Computed values

According to HSE, an O atom (bonded to 1 Ga at 1.98 Å and 3 Hf at 2.19 to 2.35 Å; 2.2 Å from the defect's centre; 1.4 Å into the amorphous HfO2 from the interface) at an O vacancy (charge +2; 2.0 Å into the amorphous HfO2 from the interface) in a stack of bilayer of a-HfO$_2$ on top of a-InGa$_3$Zn$_2$O$_8$ (remark: one small model of the interface) has an intrinsic-atomic-orbital (IAO) charge of O (ground state) of -0.81 e.